[CAM-B3LYP] M'-type YTaO4: onset of strong absorption (10 per μm) = 9.456 eV, reflectance at 589 nm = 8.984 %, refractive index at 589 nm = 1.856, extinction coefficient at 589 nm = 0.000, refractive index at 193 nm = 2.023, extinction coefficient at 193 nm = 0.000